Computed values

Formula	Space group	Functional	Result
ClCoSeTe	C2/m	r2SCAN+rVV10	localised surface plasmon Q factor (−ε<sub>1</sub>/ε<sub>2</sub>) for 1064 nm light 0.00
Ba<sub>3</sub>Cd<sub>2</sub>Sb<sub>4</sub>	C2/m	r2SCAN+rVV10	localised surface plasmon Q factor (−ε<sub>1</sub>/ε<sub>2</sub>) for 1064 nm light 0.00; reflectivity R(λ = 1064 nm) 32 %; light transmittance τ<sub>v</sub> of a layer of thickness 10 nm under daylight illumination 29 %; reflectivity difference ΔR between polarisations at λ = 1064 nm 4 points